BiMg2MnO6 (R3, No. 146)
functional: r²SCAN+U
vibrational free energy (50 K): 66 meV/atom
vibrational free energy (100 K): 65 meV/atom
vibrational free energy (200 K): 58 meV/atom
vibrational free energy (298 K): 44 meV/atom
vibrational free energy (600 K): -37 meV/atom
vibrational free energy (1000 K): -199 meV/atom

niobium phosphide (NbP) (P-6m2, No. 187)
functional: r²SCAN
vibrational free energy (50 K): 50 meV/atom
vibrational free energy (100 K): 49 meV/atom
vibrational free energy (200 K): 40 meV/atom
vibrational free energy (298 K): 22 meV/atom
vibrational free energy (600 K): -74 meV/atom
vibrational free energy (1000 K): -258 meV/atom

ordered BeSiAs1.5P0.5 (C2, No. 5)
functional: r²SCAN
vibrational free energy (50 K): 60 meV/atom
vibrational free energy (100 K): 58 meV/atom
vibrational free energy (200 K): 49 meV/atom
vibrational free energy (298 K): 31 meV/atom
vibrational free energy (600 K): -60 meV/atom
vibrational free energy (1000 K): -238 meV/atom

rocksalt gallium telluride (Fm-3m, No. 225)
functional: r²SCAN
vibrational free energy (50 K): 16 meV/atom
vibrational free energy (100 K): 8 meV/atom
vibrational free energy (200 K): -23 meV/atom
vibrational free energy (298 K): -66 meV/atom
vibrational free energy (600 K): -243 meV/atom
vibrational free energy (1000 K): -537 meV/atom

HP-bismuth oxide
functional: r²SCAN
vibrational free energy (50 K): 45 meV/atom
vibrational free energy (100 K): 41 meV/atom
vibrational free energy (200 K): 24 meV/atom
vibrational free energy (298 K): -3 meV/atom
vibrational free energy (600 K): -124 meV/atom
vibrational free energy (1000 K): -342 meV/atom

NdFe3(BO3)4 (R32)
functional: r²SCAN+U
vibrational free energy (50 K): 97 meV/atom
vibrational free energy (100 K): 96 meV/atom
vibrational free energy (200 K): 89 meV/atom
vibrational free energy (298 K): 77 meV/atom
vibrational free energy (600 K): 7 meV/atom
vibrational free energy (1000 K): -136 meV/atom

Ba2ThS6 (P42/nmc)
functional: r²SCAN+rVV10
vibrational free energy (50 K): 31 meV/atom
vibrational free energy (100 K): 27 meV/atom
vibrational free energy (200 K): 5 meV/atom
vibrational free energy (298 K): -26 meV/atom
vibrational free energy (600 K): -166 meV/atom
vibrational free energy (1000 K): -411 meV/atom

manganese nitrate (Mn(NO3)2) (Pa-3, No. 205)
functional: r²SCAN+U
vibrational free energy (50 K): 102 meV/atom
vibrational free energy (100 K): 100 meV/atom
vibrational free energy (200 K): 88 meV/atom
vibrational free energy (298 K): 70 meV/atom
vibrational free energy (600 K): -15 meV/atom
vibrational free energy (1000 K): -176 meV/atom

Mn2GeSe4 (Pnma, No. 62)
functional: r²SCAN
vibrational free energy (50 K): 26 meV/atom
vibrational free energy (100 K): 21 meV/atom
vibrational free energy (200 K): -2 meV/atom
vibrational free energy (298 K): -36 meV/atom
vibrational free energy (600 K): -183 meV/atom
vibrational free energy (1000 K): -438 meV/atom

lithium hexafluorobismuthate (LiBiF6) (R-3, No. 148)
functional: r²SCAN
vibrational free energy (50 K): 51 meV/atom
vibrational free energy (100 K): 48 meV/atom
vibrational free energy (200 K): 34 meV/atom
vibrational free energy (298 K): 11 meV/atom
vibrational free energy (600 K): -97 meV/atom
vibrational free energy (1000 K): -298 meV/atom

C12H8S4 (P-1, No. 2)
functional: r²SCAN+rVV10
vibrational free energy (50 K): 188 meV/atom
vibrational free energy (100 K): 187 meV/atom
vibrational free energy (200 K): 181 meV/atom
vibrational free energy (298 K): 171 meV/atom
vibrational free energy (600 K): 120 meV/atom
vibrational free energy (1000 K): 14 meV/atom

CaLaAsSe (R3m)
functional: r²SCAN+rVV10
vibrational free energy (50 K): 25 meV/atom
vibrational free energy (100 K): 20 meV/atom
vibrational free energy (200 K): -2 meV/atom
vibrational free energy (298 K): -35 meV/atom
vibrational free energy (600 K): -181 meV/atom
vibrational free energy (1000 K): -435 meV/atom

Gd2SiO5 (C2/c)
functional: r²SCAN
vibrational free energy (50 K): 72 meV/atom
vibrational free energy (100 K): 70 meV/atom
vibrational free energy (200 K): 60 meV/atom
vibrational free energy (298 K): 43 meV/atom
vibrational free energy (600 K): -45 meV/atom
vibrational free energy (1000 K): -216 meV/atom

AgBiCu2F8 (I422, No. 97)
functional: r²SCAN
vibrational free energy (50 K): 42 meV/atom
vibrational free energy (100 K): 39 meV/atom
vibrational free energy (200 K): 22 meV/atom
vibrational free energy (298 K): -4 meV/atom
vibrational free energy (600 K): -124 meV/atom
vibrational free energy (1000 K): -341 meV/atom

AgTeO2(NO3) (Pbcn, No. 60)
functional: r²SCAN
vibrational free energy (50 K): 78 meV/atom
vibrational free energy (100 K): 75 meV/atom
vibrational free energy (200 K): 60 meV/atom
vibrational free energy (298 K): 38 meV/atom
vibrational free energy (600 K): -63 meV/atom
vibrational free energy (1000 K): -250 meV/atom

TlEuMo2O8 (P4/nnc, No. 126)
functional: r²SCAN
vibrational free energy (50 K): 63 meV/atom
vibrational free energy (100 K): 59 meV/atom
vibrational free energy (200 K): 44 meV/atom
vibrational free energy (298 K): 21 meV/atom
vibrational free energy (600 K): -86 meV/atom
vibrational free energy (1000 K): -283 meV/atom

vanadium nitride (VN) (I41md, No. 109)
functional: r²SCAN
vibrational free energy (50 K): 88 meV/atom
vibrational free energy (100 K): 88 meV/atom
vibrational free energy (200 K): 85 meV/atom
vibrational free energy (298 K): 77 meV/atom
vibrational free energy (600 K): 21 meV/atom
vibrational free energy (1000 K): -106 meV/atom

Sr4BiPO (I4mm, No. 107)
functional: r²SCAN+rVV10
vibrational free energy (50 K): 26 meV/atom
vibrational free energy (100 K): 20 meV/atom
vibrational free energy (200 K): -4 meV/atom
vibrational free energy (298 K): -40 meV/atom
vibrational free energy (600 K): -192 meV/atom
vibrational free energy (1000 K): -454 meV/atom

BaSr7MnTi7O24 (R3m, No. 160)
functional: r²SCAN+U
vibrational free energy (50 K): 59 meV/atom
vibrational free energy (100 K): 58 meV/atom
vibrational free energy (200 K): 47 meV/atom
vibrational free energy (298 K): 29 meV/atom
vibrational free energy (600 K): -65 meV/atom
vibrational free energy (1000 K): -246 meV/atom

BaW2TeO9 (P21, No. 4)
functional: r²SCAN
vibrational free energy (50 K): 68 meV/atom
vibrational free energy (100 K): 65 meV/atom
vibrational free energy (200 K): 53 meV/atom
vibrational free energy (298 K): 33 meV/atom
vibrational free energy (600 K): -63 meV/atom
vibrational free energy (1000 K): -245 meV/atom

alpha-tungsten
functional: r²SCAN
vibrational free energy (50 K): 30 meV/atom
vibrational free energy (100 K): 27 meV/atom
vibrational free energy (200 K): 10 meV/atom
vibrational free energy (298 K): -19 meV/atom
vibrational free energy (600 K): -149 meV/atom
vibrational free energy (1000 K): -382 meV/atom

Cu3AsS4 (I-42m)
functional: r²SCAN
vibrational free energy (50 K): 36 meV/atom
vibrational free energy (100 K): 33 meV/atom
vibrational free energy (200 K): 15 meV/atom
vibrational free energy (298 K): -12 meV/atom
vibrational free energy (600 K): -139 meV/atom
vibrational free energy (1000 K): -365 meV/atom

titanium monoboride (TiB) (Pnma, No. 62)
functional: r²SCAN
vibrational free energy (50 K): 80 meV/atom
vibrational free energy (100 K): 79 meV/atom
vibrational free energy (200 K): 75 meV/atom
vibrational free energy (298 K): 64 meV/atom
vibrational free energy (600 K): -2 meV/atom
vibrational free energy (1000 K): -143 meV/atom

MgAl2Se4 (R-3m, No. 166)
functional: r²SCAN+rVV10
vibrational free energy (50 K): 37 meV/atom
vibrational free energy (100 K): 34 meV/atom
vibrational free energy (200 K): 17 meV/atom
vibrational free energy (298 K): -11 meV/atom
vibrational free energy (600 K): -136 meV/atom
vibrational free energy (1000 K): -361 meV/atom

NbNiB (Cmcm, No. 63)
functional: r²SCAN
vibrational free energy (50 K): 62 meV/atom
vibrational free energy (100 K): 60 meV/atom
vibrational free energy (200 K): 50 meV/atom
vibrational free energy (298 K): 32 meV/atom
vibrational free energy (600 K): -60 meV/atom
vibrational free energy (1000 K): -237 meV/atom

MnSO4 (Pmn21)
functional: r²SCAN+U
vibrational free energy (50 K): 90 meV/atom
vibrational free energy (100 K): 88 meV/atom
vibrational free energy (200 K): 79 meV/atom
vibrational free energy (298 K): 63 meV/atom
vibrational free energy (600 K): -16 meV/atom
vibrational free energy (1000 K): -173 meV/atom

Ta4CN (C2/m, No. 12)
functional: r²SCAN
vibrational free energy (50 K): 55 meV/atom
vibrational free energy (100 K): 53 meV/atom
vibrational free energy (200 K): 39 meV/atom
vibrational free energy (298 K): 17 meV/atom
vibrational free energy (600 K): -87 meV/atom
vibrational free energy (1000 K): -283 meV/atom

Ba2AlH7 (C2/c, No. 15)
functional: r²SCAN
vibrational free energy (50 K): 131 meV/atom
vibrational free energy (100 K): 129 meV/atom
vibrational free energy (200 K): 121 meV/atom
vibrational free energy (298 K): 109 meV/atom
vibrational free energy (600 K): 47 meV/atom
vibrational free energy (1000 K): -80 meV/atom

manganese selenate (MnSeO4) (Pnma, No. 62)
functional: r²SCAN+U
vibrational free energy (50 K): 70 meV/atom
vibrational free energy (100 K): 68 meV/atom
vibrational free energy (200 K): 57 meV/atom
vibrational free energy (298 K): 39 meV/atom
vibrational free energy (600 K): -53 meV/atom
vibrational free energy (1000 K): -228 meV/atom

Sb4Te3 (R-3m, No. 166)
functional: r²SCAN+rVV10
vibrational free energy (50 K): 15 meV/atom
vibrational free energy (100 K): 7 meV/atom
vibrational free energy (200 K): -26 meV/atom
vibrational free energy (298 K): -70 meV/atom
vibrational free energy (600 K): -250 meV/atom
vibrational free energy (1000 K): -549 meV/atom

antifluorite potassium selenide (Fm-3m, No. 225)
functional: r²SCAN+rVV10
vibrational free energy (50 K): 19 meV/atom
vibrational free energy (100 K): 12 meV/atom
vibrational free energy (200 K): -16 meV/atom
vibrational free energy (298 K): -56 meV/atom
vibrational free energy (600 K): -222 meV/atom
vibrational free energy (1000 K): -502 meV/atom

Rb2KH3 (Immm, No. 71)
functional: r²SCAN+rVV10
vibrational free energy (50 K): 61 meV/atom
vibrational free energy (100 K): 56 meV/atom
vibrational free energy (200 K): 37 meV/atom
vibrational free energy (298 K): 11 meV/atom
vibrational free energy (600 K): -105 meV/atom
vibrational free energy (1000 K): -314 meV/atom